Formula	Space group	Case	Theory	Remark	Result	observed
InSiSe3	C2/m, monoclinic	-	a fit to the RPA's screening (on r2SCAN's bands)	-	inverse range of the screening 1.21 Å⁻¹	-
Rb2HgF6	I4/mmm	-	r²SCAN	-	formation energy -1.9 eV per atom	-
BaCoIO6	P312, trigonal	-	GGA-PBE	-	density 5.23 g/cm³; energy above competing phases -11 meV/atom; cohesive energy 4.21 eV/atom	-
BaCrPa2N5	Immm, orthorhombic	-	r²SCAN	-	density 9.33 g/cm³; energy above competing phases -32 meV/atom; cohesive energy 6.27 eV/atom	-
CsKAgSb	Pbcm, orthorhombic	-	HSE06	-	theoretical least direct gap 1.84 eV	-
MgB2ON2	Cmc21	-	r²SCAN	-	density 3.14 g/cm³; energy above competing phases 302 meV/atom; cohesive energy 6.03 eV/atom	-
KNaLi2O2	P4/nmm, tetragonal	-	r²SCAN	-	formation energy -1.6 eV per atom	-
AgGaSiS4	I-4, tetragonal	-	DD-RSH-CAM with spin-orbit coupling	-	theoretical band gap 4.4 eV	-
Ruddlesden–Popper Cs2PbI2Cl2	-	-	HSEsol	-	theoretical least direct gap 2.97 eV; density 4.43 g/cm³	optical gap = 3.01 eV (diffuse reflectance)
Mn2FeTaO6	P1, triclinic	element: Mn	PBEsol+U+V	-	mean U by linear response 6.90 eV; mean V to the ligands by linear response 0.94 eV; d share of the valence-band top by PBEsol+U+V 35 %	-
HfO2	P-3m1, trigonal	-	r2SCAN+rVV10	-	density 8.51 g/cm³; cohesive energy 7.67 eV/atom	HfO2 (monoclinic, P21/c): cohesive energy = 7.6959 eV per atom (0 K); HfO2 (phase not stated): density = 10.2 g/cm³
K4ZnP2	R-3m, rhombohedral	-	r²SCAN	-	density 1.97 g/cm³; energy above competing phases -75 meV/atom; cohesive energy 2.19 eV/atom	-
RbSnVSe4	P2_1, monoclinic	-	HSE06	-	theoretical least direct gap 1.90 eV	-
FeF2	P31m	-	GGA-PBE	-	net magnetic moment 0.0 μB per atom	FeF2 (amorphous): saturation moment per atom = 1.3 μB (film, approximate; saturated at high field, below 21 K, magnetization)
Cd3ZnTe2Se2	C2, monoclinic	-	HSE06	-	theoretical least direct gap 1.57 eV	-
Ba3Tm2O6	R-3m, rhombohedral	-	HSE06	4f levels left out	theoretical least direct gap 4.08 eV	-
LiF	P63/mmc	-	HSE06	-	theoretical least direct gap 11.39 eV; density 2.66 g/cm³	LiF (Fm-3m): band gap = 13.7 eV (single crystal, direct); LiF (cubic, Fm-3m): density = 2.63 g/cm³
Cs3NaBe2F8	P-3m1	-	r²SCAN	-	density 4.10 g/cm³; energy above competing phases 5 meV/atom; cohesive energy 4.56 eV/atom	-
Fe5CoP3	Amm2, orthorhombic	-	r²SCAN	-	volume 11 Å³ per atom	-
Ba2LuTaO6	Fm-3m, cubic	-	an optimally tuned hybrid (PBE-based)	-	tuned share of exact exchange at short range 24.3 %; spread of the Wannier function that it's tuned on 1.46 Å²	-
NaMgCoH4	I4mm, tetragonal	-	r²SCAN	-	largest atomic moment 1.29 μB; magnetisation 0.00 T; lead of parallel spins over the best other order -42 meV per magnetic atom	-
K2BaSiO4	I4/mcm, tetragonal	element: Si	PBEsol, harmonic	-	lowest optical phonon at Γ (negative if imaginary) by PBEsol 75 cm⁻¹; highest phonon at Γ without the LO shift by PBEsol 844 cm⁻¹; lowest phonon among the waves that double the cell (negative if imaginary) by PBEsol 56 cm⁻¹; most imaginary phonon (negative, or 0 if there is none) by PBEsol 0 cm⁻¹; top of the phonon spectrum by PBEsol 900 cm⁻¹; mean phonon frequency by PBEsol 319 cm⁻¹	-
Tl2CdGeTe4	I-42m	-	r²SCAN	-	shear modulus 11 GPa; Young's modulus 29 GPa	-
thortveitite-type Mn2As2O7	-	-	r2SCAN+U	-	largest atomic moment 4.24 μB; magnetisation 0.00 T; lead of parallel spins over the best other order -5 meV per magnetic atom	-